Compound, Space group, System, Functional, Result
RuAl, Pm-3m, "step along [011] on the Al-ended (100) surface, unreconstructed, one layer high, from the vicinal (5 -1 1) surface with terraces 10.5 Å wide, second lowest-energy edge termination in PBEsol at midway chemical potentials, whose least coordinated atom is Al with 4 neighbours, with 1 more Al atom per period than the crystal and its terraces would have, mean over the Ru atoms with 13 neighbours within 3.09 Å", GGA-PBEsol, outward displacement from the bulk site (normal to the vicinal surface) 0.06 Å; mean change in its bond lengths from the bulk -0.4 %; centre of its occupied d states (relative to the Fermi level) -2.35 eV
Cu, Fm-3m, "step along [1-12] on the (110) surface, unreconstructed, one layer high, from the vicinal (5 3 -1) surface with terraces 4.1 Å wide, for the Cu atom with 6 neighbours within 3.03 Å", GGA-PBEsol, outward displacement from the bulk site (normal to the vicinal surface) -0.15 Å; mean change in its bond lengths from the bulk -2.8 %; centre of its occupied d states (relative to the Fermi level) -2.30 eV
NiAl, Pm-3m, "step (edge ∥ [010]) on the (100) surface (Al termination), unreconstructed, one layer high, from the vicinal (301) surface with terraces 8.6 Å wide, second lowest-energy edge termination in PBEsol at midway chemical potentials, whose least coordinated atom is Al with 6 neighbours, with 0.5 more Al atoms per period than the crystal and its terraces would have, mean over the Al atoms with 9 neighbours within 2.98 Å", GGA-PBEsol, outward displacement from the bulk site (normal to the vicinal surface) 0.06 Å; mean change in its bond lengths from the bulk 2.0 %